Task: estimate the rev-vdW-DF2 result for an ordered monolayer of the thiol C8H18S (R-SH → RS* + H*, R = octyl, H* on a surface anion) on bare wurtzite ZnO(10-10) (coverage 3.98 molecules nm⁻², 2 per surface cell) (remark: this kind of calculation missed its lab check).
Answer: coating thickness t (highest atom of the surface before coating to highest atom of the monolayer, H ignored) 9.2 Å

Task: estimate the r2SCAN+rVV10 result for a 6-atom Sb cluster on bare α-Al2O3(0001) (lowest heaped or upright form).
Answer: shortest Sb-Sb distance in the cluster 2.80 Å, shortest interatomic distance to O in the surface 2.14 Å, Σq_Bader over the cluster atoms 0.02 e, net Hirshfeld spin moment of the cluster 0.0 Bohr magnetons and cluster–support adhesion energy, E$_{adh}$ (gas-phase cluster fixed in the adsorbed geometry as reference, positive for binding) 2.65 eV